DFT results

monoclinic TiPt3CuAg [Pm] | rVV10 (remark: doubtful: it includes the strain energy of another functional's geometry) | ΔH_mix relative to TiPt3Ag2 (Cmmm) and TiPt3Cu2 (Cmmm): 18.87 meV atom⁻¹